{"compound": "monoclinic Er₂NiGe", "space_group": "P2₁/m", "method": "r2SCAN", "E_form [eV per atom]": -0.76}
{"compound": "alpha-NaFeO2-type SrHfN₂", "method": "HSEsol", "E_form [eV per atom]": -1.55}